HgZn2STe2 (space group P3m1) by DFT (PBE) → lowest ω_opt(Γ) (< 0 if imaginary) 24.23 cm⁻¹
WSe₃ (space group Pm3̄m) by DFT (r2SCAN) → lowest ω_opt(Γ) (< 0 if imaginary) -61.04 cm⁻¹
In₂Ga₃AlN₆ (space group Cm) by MACE-MPA-0+D3(BJ) (machine-learned potential) → lowest ω_opt(Γ) (< 0 if imaginary) 86.57 cm⁻¹
BaSrTi2O6 (space group P4mm) by DFT (PBE) → lowest ω_opt(Γ) (< 0 if imaginary) -97.30 cm⁻¹
Zn2CdWO6 (space group Imm2) by DFT (PBEsol) → lowest ω_opt(Γ) (< 0 if imaginary) -121.5 cm⁻¹
ordered Al₀.₂₅Ga₀.₇₅N (space group P3m1), -0.75% uniaxial strain along [11-20] by PET-OMAD-S (machine-learned potential) → lowest ω_opt(Γ) (< 0 if imaginary) 101.4 cm⁻¹
GaIn₂Sb₂As (space group P3m1) by MACE-MPA-0 (machine-learned potential) → lowest ω_opt(Γ) (< 0 if imaginary) 34.03 cm⁻¹
TiPtGe (space group F4̄3m), on the lattice of HfPtGe by DFT (PBEsol) → lowest ω_opt(Γ) (< 0 if imaginary) 164.4 cm⁻¹, direction-averaged optical dielectric constant 21.22, polarization-averaged long-wavelength refractive index 4.606, refractive index difference ne − no 0.000
Sr₆CN₂Se (space group P4/mmm) by SevenNet-0 (machine-learned potential) → lowest ω_opt(Γ) (< 0 if imaginary) -149.5 cm⁻¹
Sn3PbO4, sheet, -1.6% uniaxial strain in its plane, at right angles to a shortest lattice vector by DFT (PBEsol) → lowest ω_opt(Γ) (< 0 if imaginary) 47.35 cm⁻¹
Al₄SbPAs₂ (space group Pm), -1% biaxial strain in the (001) plane by GFN1-xTB (tight binding) → lowest ω_opt(Γ) (< 0 if imaginary) -41.58 cm⁻¹
CoPt₃Ni₂ (space group P2/m) by PET-OMat-S (machine-learned potential) → lowest ω_opt(Γ) (< 0 if imaginary) 63.81 cm⁻¹